## R-3m Ba3V2O8(0001) on R-3m Ba3As2O8(0001)
r2SCAN+rVV10 results
work of separation: 1.38 J/m²
shortest distance across: 2.79 Å
interface dipole: -0.0723 eV

## cubic Rb2SnCl6(100)/cubic Rb2TeCl6(100) stack, fit 3
r2SCAN+rVV10 with HSE06 band edges results
valence offset (film less substrate): -1.23 eV
conduction offset (film less substrate): -0.526 eV

## cubic CdSe(110) on top of hexagonal BN(0001)
r2SCAN+rVV10 results
work of separation: 0.222 J/m²
shortest distance across: 3.40 Å
interface dipole: 0.225 eV

## orthorhombic Ag3Sn(001) on top of tetragonal SnO2(110), fit 3
r2SCAN+rVV10 results
shortest distance across: 2.11 Å
interface dipole: -1.48 eV

## Pd(111) on SiO2(0001) (quartz structure)
r2SCAN+rVV10 results
spacing: 2.92 Å

## 1L PtTe2/Td-WTe2
r2SCAN+rVV10 with HSE06 band edges results
remark: this method failed a lab check: a barrier's change between two contacts, against spectra
electron barrier: 0.857 eV
hole barrier: -0.206 eV

## tetragonal TiAl(101) contact on orthorhombic AlGaN2(100) [wurtzite (11-20)]
r2SCAN+rVV10 with HSE06 band edges results
remark: this method failed a lab check: a barrier's change between two metals on one substrate
electron barrier: 1.75 eV
hole barrier: 2.63 eV

## orthorhombic SrZrO3(010) on top of tetragonal ZrO2(001), fit 2
r2SCAN+rVV10 results
work of separation: 1.67 J/m²
shortest distance across: 1.99 Å
interface dipole: -0.964 eV

## rhombohedral Al2O3(01-12)/orthorhombic ScAlN2(110) [wurtzite (10-10)] stack, fit 3
r2SCAN+rVV10 with HSE06 band edges results
valence offset (film less substrate): -1.90 eV
conduction offset (film less substrate): 2.08 eV

## Fm-3m NaCl(100) on P-3m1 Sm2O2S(01-11)
r2SCAN+rVV10 results
work of separation: 0.646 J/m²
shortest distance across: 2.34 Å
interface dipole: -0.606 eV

## hexagonal hafnium tungsten carbide Hf2WC3 (P6_3/mmc)
DFT (r2SCAN) results
net moment: 0.0 μB per atom

## hexagonal Ti2AlC(0001) on top of orthorhombic AlGaN2(010) [wurtzite (10-10)]
r2SCAN+rVV10 results
remark: this method failed a lab check: work of separation
work of separation: 4.10 J/m²